First-principles data

compound & space group & case & theory & remark & result \\
\hline
orthorhombic Ni$_2$Si & Pnma & substitutional tin on the nickel site, the lowest of the inequivalent sites, rich limits set by the pure elements or spontaneous vacancies, ignoring other compounds & optB86b-vdW on r²SCAN geometries & not checked against measurements & Sn impurity formation energy in the Ni-rich limit, referenced to bulk Sn 3.46 eV; Sn impurity formation energy in the Si-rich limit, referenced to bulk Sn 2.66 eV \\
substitutional Sn at the Ru site 4.2 Å below the Al/Ru-terminated RuAl(110) surface & - & - & RPBE on rescaled rev-vdW-DF2 geometries & the same calculation in rev-vdW-DF2 missed its lab check on pure metals & substitutional defect formation energy with chemical potentials from solid α-Sn and solid Ru 1.47 eV \\
bare β-Si3N4(10-10) & - & Cl atom (bonded to Si of the surface) of reacted BCl3 (split into BCl2 (on N) and Cl (on Si)), coverage 0.76 per nm² & PBEsol ΔSCF on r²SCAN+rVV10 geometries & not checked against measurements; other products may be lower & chemical shift ΔE$_b$ of the chlorine 2p3/2 binding energy relative to chlorine bonded to boron in BCl$_3$ vapour -1.59 eV \\
Pca2₁ ZrO$_2$ & - & (011) film at +3% biaxial strain, uniform polarization reversal through the tetragonal structure & r²SCAN+rVV10 & this method missed its lab check; the tetragonal structure is distorted; real films switch at far lower fields & intrinsic coercive field from the maximum slope of the switching path, forward 8.8 MV/cm; backward intrinsic coercive field (maximum-slope estimate from the switching path) 8.8 MV/cm \\
Q³ α-cristobalite SiO$_2$(101) surface (4.9 SiOH nm⁻²) & - & band of the O-H stretch of hydrogen-bonded OH bonded to Si (one mode per cell) at the reacting site after the step In-O-H* + HfCl4 → In-O-HfCl3* + HCl (earlier: InMe3 binds at O-H and loses Me as CH4, then H2O replaces the grafted group's Me with OH, releasing CH4 (twice)), 1.6 nm² cell & r²SCAN+rVV10 & the product may have lower forms & average bond length for the stretching mode 0.988 Å; Cartesian interatomic force constant along the bond 37.5 eV/Å²; length of the H···O hydrogen bond 1.70 Å \\
amorphous In-Ga-Zn oxide (In:Ga:Zn = 4:1:1) & - & O atom (bonded to 2 In and 1 Zn; 3.91 Å from the defect) at interstitial H (charge +1; as a hydroxyl; nearest metals In at 2.5 Å, Zn at 2.5 Å, In at 2.6 Å, In at 2.8 Å and In at 3.0 Å) & DFT-r2SCAN & not checked against measurements; a learned potential made the glass; without the cell's charged background, about 0.2 eV higher per unit of positive charge; with the core hole its sign may differ & initial-state contribution to the O 1s binding energy shift from the average over O atoms in the defect-free film -0.16 eV; ΔE$_B$(O 1s, initial state) with respect to the same site in the defect-free cell 0.17 eV \\
amorphous In-Ga-Zn oxide (In:Ga:Zn = 2:1:1) & - & O atom (neighbours Zn at 1.87 Å (which has 4 O), Ga at 1.93 Å (5 O), In at 2.11 Å (5 O); 2.56 Å from the defect) at interstitial H (charge -1; as H on metal; nearest metals In at 1.8 Å, In at 2.1 Å, In at 2.8 Å, Ga at 3.1 Å and In at 3.2 Å) & DFT-r2SCAN & not checked against measurements; a learned potential made the glass; usually not the lowest form at this charge; without the cell's charged background, about 0.2 eV higher per unit of positive charge; with the core hole its sign may differ & initial-state contribution to the O 1s binding energy shift from the average over O atoms in the defect-free film -0.47 eV; ΔE$_B$(O 1s, initial state) with respect to the same site in the defect-free cell -0.97 eV \\
substitutional Mn on the Co site at the Σ3 (112)[1-10] symmetric tilt grain boundary in CoSi$_2$ (fluorite structure) & - & one solute atom per 1.04 nm² & RPBE & not checked against measurements; the fracture surfaces are metastable & Rice-Wang embrittlement energy per solute atom, signed negative for embrittlers and positive for cohesion enhancers, solute not redistributed after cleavage -0.25 eV \\
bare Si(001)-2×1 & - & band of the Si-B stretch of BH2 bonded to Si (one mode per cell) at the reacting site after the step BH3(g) → BH2* + H* (at the two atoms of one dimer (bare Si and bare Si)), 2.4 nm² cell & r²SCAN+rVV10 & the product may have lower forms & band position (harmonic approximation) 696 cm-1; harmonic vibrational frequency upon H-to-D isotopic substitution 641 cm-1 \\
GaAs & - & defect pair of substitutional silicon on the arsenic site and substitutional zinc on the gallium site, charge -1, spin 1/2, about C3v symmetry, nucleus: Si with 3 Ga at 2.38 Å and 1 Zn at 2.55 Å, part of the defect and with the most spin & DFT-HSE06 & - & N↑ − N↓ in the atom's Voronoi cell 0.380 electrons; site-projected net spin of s character (PAW sphere) 0.008 electrons; atomic p spin population ρ$_p$ (PAW sphere) 0.149 electrons; atomic d spin population ρ$_d$ (PAW sphere) 0.002 electrons \\
3C-SiC & F-43m & substitutional platinum on the silicon site, charge +1, 1 unpaired electron, no free-carrier scattering, 1e20 defects/cm³ & r²SCAN + T-matrix and Boltzmann transport & this method missed its lab check on dopants that give free carriers; leaves out scattering by the defect's spin or reorientation; rough, as its electronic state depends on the k-points; sensitive to a small gap between the defect's levels & ⟨τ$_{ph}$-def⁻¹⟩ at 2 THz (mass difference only) 3.8 ns⁻¹; ⟨τ$_{ph}$-def⁻¹⟩ at 3 THz (mass difference only) 51 ns⁻¹; ⟨τ$_{ph}$-def⁻¹⟩ at 4 THz (mass difference only) 770 ns⁻¹; ⟨τ$_{ph}$-def⁻¹⟩ at 6 THz (mass difference only) 130 ns⁻¹; ⟨τ$_{ph}$-def⁻¹⟩ at 8 THz (mass difference only) 64 ns⁻¹; ⟨τ$_{ph}$-def⁻¹⟩ at 12 THz (mass difference only) 63 ns⁻¹ \\
clean Pt(111) & - & ordered monolayer of the alkyne C10H18 (R-C≡CH → RCC* + ½ H2, R = octyl), 5 molecules per nm², 1 per cell & optB88-vdW on rev-vdW-DF2 geometries & this kind of calculation missed its lab check; such changes were mostly too negative; noisy by about 0.05 eV & change in work function after coating (Δφ) -2.24 eV \\
bare r-SnO$_2$(110) (r = rutile) & - & reaction Sn* + 2 In(CH3)3(g) → [2 In in Sn's place, with 2 CH3 adsorbed]* + Sn(CH3)4(g) at a top Sn atom (originally bonded to 5 O), 1.29 nm² cell & ωB97M-V//r²SCAN+rVV10 & not checked against measurements; a state may be metastable; sensitive to the slab's thickness & reaction energy of the conversion -4.47 eV \\
Ru(0001) with hcp-site O at one-quarter-monolayer coverage in a (2×2) arrangement & - & band of the antisymmetric Ru-O stretch of O bonded to In and three Ru (2 modes per cell) at the reacting site after the step InMe3 → InMe2* + Me*, 1.0 nm² cell & r²SCAN+rVV10 & such values missed their lab check in r2SCAN+rVV10; the product may have lower forms & intensity-weighted ⟨ν̃_harm⟩ 381 cm-1; harmonic vibrational frequency upon H-to-D isotopic substitution 380 cm-1 \\
(001) superlattice composed of the perovskites SrTiO$_3$ and SrHfO$_3$ & - & 2 and 2 cation planes in turn, stress-free, space group Pmc21 & r²SCAN+rVV10 & not checked against measurements & ECN of Ti 5.3; maximum displacement d$_{max}$ of Ti from its ideal site 0.19 Å; average bond length at the Hf sites 2.065 Å; shortest nearest-neighbour bond length at Hf sites 2.048 Å; ECN of Hf 6; maximum displacement d$_{max}$ of Hf from its ideal site 0.08 Å \\
the aqueous cleavage of the Ge-Si bond of GeH(SiH3)(OH)-SiH3 (a cluster model of SiGe) by F⁻ with NH4⁺ & - & 3 further explicit waters, etchant at 1 mol/L, its parts already together, direct path with no adduct & B3LYP-D4/C-PCM & this method missed its lab check; rough, as its top isn't a saddle; ωB97M-V's barriers for Ge and SiGe are far above those from measured etch rates & Gibbs free energy rise ΔG (25 °C, between the two barrier-defining points of ωB97M-V) 151.1 kJ/mol \\